Simulation summary

crystal, space group, case, functional, remark, average electron effective mass [m_0], lab value
SbFeO3, P4mm, -, PBE, not the ground state; doubtful, 1.46, -
SnWO₅, Amm2, -, vdW-DF, doubtful: the gap is so narrow that the bands may be inverted, 0.27, -
AlBi₂FeO₆, R3, -, PBEsol, doubtful, 5.33, -
ScPb₂TaO₆, Amm2, -, r2SCAN, -, 1.05, -
In₂GaAlO₆, Cm, sheared by +1.12% between the [100] and [010] axes, optB88-vdW, doubtful: the differences between the cells may be largely numerical noise or rounding, 0.25, -
Ca3Zn2CdS3Se3, P31m, -, r2SCAN, -, 0.18, -
Zr₃Si₃N₈, R3, -, rev-vdW-DF2, -, 0.99, -
Y2In3AlN6, Cm, -, PBEsol, -, 0.10, -
α-Si3N4, P31c, "+2.4% biaxial strain in the (10-10) plane, other dimensions held", RPBE, -, 0.80, "Si3N4 (amorphous): electron mass = 0.5 m_e (film, approximate value)"
Al₄PAs₃, Cm, lattice parameters set to Ga₄PAs₃ values, PW91, doubtful, 0.33, -
Zr₂TiGeO₈, Cm, "(010) plane strained biaxially by -3.6%, remaining dimensions unchanged", r2SCAN, doubtful, 4.39, -
ZrSi5Ge6, C2, -, PBE, -, 0.43, -
LaTaO₄, P4̄m2, lattice parameters set to YTaO₄ values, PBEsol, -, 0.74, -
BaGa₂HfO₆, I4̄2m, -, PBE, -, 0.41, -
BiSbSe3, C2, -, PBEsol, -, 0.17, -
SnGe₃O₈, Cmmm, "uniaxial ε_[010] = +2.4%, ε_⊥ = 0", PBE+D3, -, 0.20, -